Calculated properties

parallel GaS homobilayer undergoing a sliding-induced stacking transition from AbbA BccB to AbbA CaaC, 1 GPa pressure applied perpendicular to the layers, first letter is the lowest site, anion sites in capitals
functional: r2SCAN+rVV10
remark: not checked against measurements; the shear stress is rough
theoretical shear strength for interlayer slip: 456 MPa

antiparallel bilayer of WS2 on MoS2 sliding from AbA BaB to AbA CbC stacking, stacking listed bottom to top, anions in uppercase, layers strained to a common in-plane lattice constant
functional: rev-vdW-DF2
remark: not checked against measurements
peak interlayer shear stress on sliding from AbA BaB stacking: 599 MPa

antiparallel bilayer of CdI2-structured ZnI2 translating from AbC AcB to AbC BaC stacking, sites labeled bottom to top, uppercase for anions and lowercase for cations
functional: r2SCAN+rVV10
remark: not checked against measurements; rough, as the fitted sliding curve is poor; the shear stress is rough
theoretical shear strength for interlayer slip: 211 MPa

bilayer of PtSSe (Se-Pt-S from the bottom) on H-MoTe2 sliding from AbA BcA to AbA CaB stacking, stacking listed bottom to top, anions in uppercase, layers strained to a common in-plane lattice constant
functional: DFT (LDA)
remark: not checked against measurements
peak interlayer shear stress (out of AbA BcA stacking): 687 MPa

antiparallel bilayer of WSi2N4 on MoSi2N4 sliding from AbBcBbA BaAcAaB to AbBcBbA CbBaBbC stacking, stacking listed bottom to top, anions in uppercase, layers strained to a common in-plane lattice constant
functional: optB86b-vdW
remark: not checked against measurements
peak interlayer shear stress (out of AbBcBbA BaAcAaB stacking): 1110 MPa

bilayer of GaSe-type Ga2SSe (Se-Ga-Ga-S from the bottom) on SnS2 sliding from AbC AbbA to AbC BccB stacking, stacking listed bottom to top, anions in uppercase, layers strained to a common in-plane lattice constant
functional: DFT (LDA)
remark: not checked against measurements
peak interlayer shear stress (out of AbC AbbA stacking): 376 MPa

a parallel bilayer of CdI2-type ZnCl2 on PtS2 sliding from AbC AbC to AbC BcA stacking, sites lettered from the bottom, anions in capitals, strained to a common lattice
functional: DFT (LDA)
remark: not checked against measurements
peak interlayer shear stress (out of AbC BcA stacking): 301 MPa

R-stacked bilayer MoS2 sliding from the AbA BcB to the AbA CaC configuration, 8 GPa pressure applied perpendicular to the layers, first letter is the lowest site, anion sites in capitals
functional: rev-vdW-DF2
remark: not checked against measurements
theoretical shear strength for interlayer slip: 1918 MPa